Simulation summary

Crystal & Symmetry & System & Functional & Result \\
\hline
hexagonal yttrium indium oxide & P6_3cm & - & DFT-HSE06 & κ_L along the highest-κ_L direction (HSE06, 300 K) 12.17 W/mK \\
Al2Si2O7 & C2/c & - & DFT-HSE06 & κ_L along the highest-κ_L direction (HSE06, 300 K) 23.59 W/mK \\
LaHfSbO6 & P312 & - & DFT-HSE06 & κ_L along the highest-κ_L direction (HSE06, 300 K) 7.03 W/mK \\
Ag2MgSiTe4 & I-4 & temperature: 300 & DFT-HSE06 & κ_L along the highest-κ_L direction (HSE06, 300 K) 1.19 W/mK; Tr(κ_L)/3 of the isotope-pure crystal at 300 K from the phonon Boltzmann equation with HSE06 1.14 W/mK; fraction of the scattering of heat-carrying phonons arising from four-phonon (4ph) processes in an HSE06 Boltzmann transport calculation at 300 K 20.7 %; Λ at κ_cum/κ_L = 0.5 (HSE06 phonon BTE, 300 K) 70.4 nm; lattice contribution to the a-axis thermal conductivity at 300 K (HSE06 + BTE) 1.09 W/mK; b-axis lattice thermal conductivity at 300 K (HSE06, phonon BTE) 1.09 W/mK \\